DFT results

Crystal  System  Theory  Remark  Energy of the transition state relative to the gas-phase reactant [eV]
reaction Mo(CH2CHCH2)Cp(CO)2* → Mo(cyclo[CCHCHCHCH])(CH2CHCH2)(CO)2* + H* on Mo(321) precovered with 10.8 H per nm²  in-plane cell area 1.67 nm²  rev-vdW-DF2  this method missed its lab check on clean surfaces' barriers; the barrier may be too high, as the path starts above the reactants' lowest state; the barrier may be too low, as DFT didn't follow the whole path  -2.11
reaction Rh(acac)(cod)* → Rh(CH3C(O)CHC(CH2)O)(cod)* + H* on Rh(111) precovered with 5.1 O per nm²  1.57 nm² cell, acac: acetylacetonate, cod: 1,5-cyclooctadiene  rev-vdW-DF2  this method missed its lab check on clean surfaces' barriers; any barrier to entering the layer is left out  -1.32
the reaction Ru(acac)2(CO)2* → Ru(acac)(CO)2* + acac* on Ru(10-15) precovered with 10.6 B per nm²  1.69 nm² cell, acac: acetylacetonate  r²SCAN+rVV10//rev-vdW-DF2  the same calculation in rev-vdW-DF2 missed its lab check on clean surfaces' barriers; the barrier may be too high, as the path starts above the reactants' lowest state; the surface itself rearranges; the search may have missed a lower arrangement of the layer; DFT didn't follow the whole path  -2.76
elementary step H2O* → OH* + H* on Ir(211) precovered with 1.6 cyclopentadienyl groups per nm²  in-plane cell area 1.82 nm²  RPBE//rev-vdW-DF2  any barrier to entering the layer is left out  0.40